1. fluorite-type nickel disilicide, sheared by +1.5% between the [001] and [110] axes: PBE density of electronic states g(E) within roughly 0.2 eV on either side of the Fermi level 0.305 states/eV per atom, Fermi velocity averaged over the Fermi surface 6.778 10⁵ m/s, strain energy E_s 0.687 meV per atom, τ_shear 1.123 GPa
2. ZrN (zirconium nitride) (P-6m2, hexagonal): PBE density of electronic states g(E) within roughly 0.2 eV on either side of the Fermi level 0.755 states/eV per atom, Fermi velocity averaged over the Fermi surface 3.148 10⁵ m/s, total energy with respect to the NaCl-type structure 390.6 meV per atom
3. Sr2HfMnO6 (P4/mmm), +3% uniaxial strain along [100]: PBEsol (remark: not the ground state; doubtful) density of electronic states g(E) within roughly 0.2 eV on either side of the Fermi level 0.184 states/eV per atom, spin polarization near the Fermi level 89.02 %
4. Heusler TaRu2Al (Fm-3m, cubic), in the unit cell of MoRu2Al: r2SCAN+rVV10 density of electronic states g(E) within roughly 0.2 eV on either side of the Fermi level 0.019 states/eV per atom, Voigt–Reuss–Hill shear modulus 166.5 GPa, E_VRH 423.0 GPa, elastic stiffness c11 536.3 GPa, elastic stiffness c12 192.4 GPa, elastic stiffness c44 163.0 GPa
5. FeCo3PtNi3 (Pmm2), -1.2% uniaxial strain along [010]: PBEsol density of electronic states g(E) within roughly 0.2 eV on either side of the Fermi level 1.013 states/eV per atom, spin polarization near the Fermi level -66.56 %, maximum local spin moment 2.508 Bohr magnetons, strain energy E_s 1.835 meV per atom, uniaxial stress σ (positive in tension) -4.275 GPa
6. Ga2Al2N3Sb (Pm, monoclinic), in the unit cell of Ga2Al2N3As: PBE density of electronic states g(E) within roughly 0.2 eV on either side of the Fermi level 0.114 states/eV per atom
7. HfSc3N4 (Pm-3m), +1.5% uniaxial strain along [001]: RPBE density of electronic states g(E) within roughly 0.2 eV on either side of the Fermi level 0.152 states/eV per atom, strain energy E_s 2.626 meV per atom, uniaxial stress σ (positive in tension) 4.892 GPa
8. WPtS4 (P-6m2, hexagonal), at 1.5 GPa: r2SCAN density of electronic states g(E) within roughly 0.2 eV on either side of the Fermi level 0.498 states/eV per atom
9. MgCu2ZnO4 (Pm), on the lattice of MgCd2ZnO4: vdW-DF density of electronic states g(E) within roughly 0.2 eV on either side of the Fermi level 0.793 states/eV per atom, maximum local spin moment 0.000 Bohr magnetons
10. V6Cu2CO (P4/mmm): PBE density of electronic states g(E) within roughly 0.2 eV on either side of the Fermi level 1.061 states/eV per atom
11. Mn3GaN (manganese gallium nitride) (Pm-3m, cubic), (001) biaxial strain, ε = +1%: LDA density of electronic states g(E) within roughly 0.2 eV on either side of the Fermi level 0.734 states/eV per atom, spin polarization near the Fermi level -26.97 %, maximum local spin moment 1.009 Bohr magnetons [experiment: unstrained Mn3GaN (cubic, Pm-3m): ordered moment 2.34 μB (for Mn, 4.2 K)]
12. CoPdCu (P-3m1, trigonal), (0001) biaxial strain, ε = -1.5%: PBE density of electronic states g(E) within roughly 0.2 eV on either side of the Fermi level 0.900 states/eV per atom, spin polarization near the Fermi level -59.80 %, maximum local spin moment 1.714 Bohr magnetons
13. Tl2Ga2SbBi3 (Pm, monoclinic): r2SCAN+rVV10 density of electronic states g(E) within roughly 0.2 eV on either side of the Fermi level 0.449 states/eV per atom
14. rock-salt zirconium carbide: PBEsol density of electronic states g(E) within roughly 0.2 eV on either side of the Fermi level 0.153 states/eV per atom, Fermi velocity averaged over the Fermi surface 5.636 10⁵ m/s, Voigt–Reuss–Hill shear modulus 173.5 GPa, E_VRH 418.5 GPa, elastic stiffness c11 505.1 GPa, elastic stiffness c12 103.8 GPa [experiment: shear modulus 163.5 GPa (isotropic average), Young's modulus 402 GPa (before irradiation), C11 472 GPa (single crystal, 298 K, carbon-deficient, ZrC0.89 to ZrC0.94), C12 98.7 GPa (cubic, single crystal, 298 K)]
15. Fe2Co3Ni3 (Fmmm, orthorhombic), -4.5% [010] uniaxial strain: PBEsol density of electronic states g(E) within roughly 0.2 eV on either side of the Fermi level 0.874 states/eV per atom, spin polarization near the Fermi level -56.13 %, maximum local spin moment 2.630 Bohr magnetons, strain energy E_s 9.609 meV per atom, uniaxial stress σ (positive in tension) -5.785 GPa
16. TiMoRhCo (Pmmm), at 7.5 GPa: PBE density of electronic states g(E) within roughly 0.2 eV on either side of the Fermi level 1.096 states/eV per atom, Fermi velocity averaged over the Fermi surface 3.839 10⁵ m/s